When Sb2S3 in P-3m1 is calculated with LDA, the G_Hill is 19.78 GPa, the modulus of elasticity (Hill average) is 51.42 GPa, the stiffness matrix element C11 is 99.84 GPa, the stiffness matrix element C12 is 35.07 GPa and the stiffness matrix element C13 is 23.42 GPa.